Calculated properties

Crystal, System, Functional, Remark, Result
CH2CH2I adsorbed on the Rh(111) surface precovered with 3.0 × 10^14 PF3/cm², 1.01 nm² cell, optB88-vdW//rev-vdW-DF2, the same calculation in rev-vdW-DF2 missed its lab check on clean surfaces; an adsorbed state may be short-lived, "formation energy relative to CH4(g), HI(g) and H2(g) 0.68 eV"
CHC(C)NH2 adsorbate on the Co/Si-terminated CoSi2(110) facet, -, rev-vdW-DF2, this method missed its lab check, "formation energy relative to CH4(g), NH3(g) and H2(g) 3.78 eV"
CH2 adsorbed on Al-terminated Al3Ti(110) precovered with 12.1 C per nm², 1.4 nm² cell, optB88-vdW//rev-vdW-DF2, the same calculation in rev-vdW-DF2 missed its lab check on clean surfaces; the surface itself rearranges; the layer rearranges into a lower form than its reference; an adsorbed state may be short-lived; the search may have missed a lower arrangement of the layer; may include a further rebuilding of the surface, formation energy ΔE_f with respect to gaseous CH4 and H2 -0.63 eV; adsorption energy relative to that on the clean surface (positive = destabilized) -1.40 eV
hydrogen adatom on Si-terminated WSi2(112) (tetragonal) bearing 7.2 preadsorbed hydrogen atoms per square nanometre, 1.24 nm² cell, rev-vdW-DF2, "this method missed its lab check on clean surfaces; the layer rearranges into a higher form than its reference, and a lower one may exist", H2(g)-referenced formation energy -0.35 eV; adsorption energy relative to that on the clean surface (positive = destabilized) 0.22 eV